Calculated properties

With PBEsol, we obtain for MnP-type PdSi(001) (t_film = 12.2 Å) a surface formation energy of 1.81 J/m².
With PBEsol, we obtain for ordered PbSe0.5Te0.5(100) (C2/m) (t_film = 14.5 Å) a surface formation energy of 0.39 J/m².
In the lab, TiO2 (anatase, I41/amd) shows a mean surface energy of 0.7 J/m². Calculations on anatase TiO2(110) (I4_1/amd) (t_film = 5.3 Å) with PBEsol yield a surface formation energy of 1.07 J/m².
With PBEsol, we obtain for TiTaCN(11-20) (R3m) (t_film = 9.2 Å) a surface formation energy of 3.21 J/m².
With PBEsol, we obtain for the (100) surface of In3PAs2 (C2) (18.9 Å film) (remark: doubtful: it includes the strain energy of another functional's geometry) a surface formation energy of 0.60 J/m².
With PBE, we obtain for the (11-20) surface of nickeline (NiAs) (t_film = 11.0 Å) a surface formation energy of 0.89 J/m².
Calculations on beta-CoAl(110) (t_film = 6.0 Å) with PBEsol (remark: doubtful: it includes the strain energy of another functional's geometry) yield a surface formation energy of 2.47 J/m².
With PBEsol, we obtain for HfTaC2(11-20) (R-3m) (t_film = 4.8 Å) a surface formation energy of 3.92 J/m².